Computed values

Ru replacing Ti at the (131) twin boundary in C54-phase TiSi2, areal solute density 1/0.73 nm⁻², indices referred to a cell with a < b < c by DFT-PBEsol (remark: not checked against measurements) => solute-induced change in the work of separation per solute atom in the Rice-Wang model, solute staying where cleavage leaves it (negative = embrittling) -0.45 eV
S_Sc at the Σ5 (310)[001] STGB in L1₂ Al3Sc, solute concentration at the boundary of 1 atom/1.06 nm² by DFT (r2SCAN) (remark: not checked against measurements) => solute-induced change in the work of separation per solute atom in the Rice-Wang model, solute staying where cleavage leaves it (negative = embrittling) -1.25 eV, change in work of separation per unit area (solute left in its as-cleaved position) -0.19 J/m², as-cleaved fracture-surface segregation energy relative to substitutional solute in bulk Al3Sc (negative = attractive) -2.98 eV
Cl at the Σ5 (001) twist grain boundary in fcc Ir, one solute atom per 0.74 nm² by DFT (r2SCAN) (remark: only its sign was checked against measurements) => Rice-Wang change in work of separation per solute atom, solute at its most stable site on either fracture surface (negative if embrittling) -4.59 eV, work of separation with solute minus that without, per area (solute at the most stable site of either fracture surface) -0.99 J/m²
S in hcp Ru at the symmetric tilt grain boundary with boundary plane (11-23) and rotation axis [1-100], solute concentration at the boundary of 1 atom/0.83 nm² by RPBE (remark: only its sign in r2SCAN was checked against measurements) => solute-induced change in the work of separation per solute atom in the Rice-Wang model, solute staying where cleavage leaves it (negative = embrittling) -2.39 eV
sulfur at the Σ3 (111)[1-10] symmetric tilt grain boundary in fcc rhodium, solute concentration at the boundary of 1 atom/0.75 nm² by DFT (r2SCAN) (remark: only its sign was checked against measurements; the host has moments that may be an artifact) => Rice-Wang change in work of separation per solute atom, solute at its most stable site on either fracture surface (negative if embrittling) -3.43 eV, work of separation with solute minus that without, per area (solute at the most stable site of either fracture surface) -0.73 J/m²
S at the coincidence interface of Ir(111) with Ta-terminated WC-type TaN(0001), one solute atom per 1.02 nm², matched at 16:13 surface cells, rotated by 13.9°, TaN strained by 2.7% and 2.7% by DFT-PBEsol (remark: the same calculation in r2SCAN missed its lab check; an idealized interface, with no sites tried inside the TaN; the conductor would break within itself first) => effect of solute on work of separation, per solute atom, Rice-Wang (positive = cohesion-enhancing, negative = embrittling), Ir-side fracture surface carrying the solute -3.76 eV
tin substituting for aluminum at the Σ5 (310)[001] symmetric tilt grain boundary in θ-CuAl2, solute concentration at the boundary of 1 atom/0.91 nm² by RPBE (remark: not checked against measurements) => Rice-Wang change in work of separation per solute atom, solute at its most stable site on either fracture surface (negative if embrittling) -0.80 eV
(111) twin boundary of MnP-structure NiSi doped with N on an interstitial site, solute concentration at the boundary of 1 atom/1.14 nm² by DFT-PBEsol (remark: not checked against measurements; the cut leaves faces that lie above the crystal's plain ones) => Rice-Wang change in work of separation per solute atom, solute at its most stable site on either fracture surface (negative if embrittling) -1.41 eV